Calculated properties

According to SevenNet-l3i5 (machine-learned potential), cubic SrF2 (space group Fm-3m) has a heat of formation of -4.0 eV atom⁻¹. In experiments on it, the formation enthalpy is -1214.6 kJ/mol, or -4.1962 eV/atom (298 K).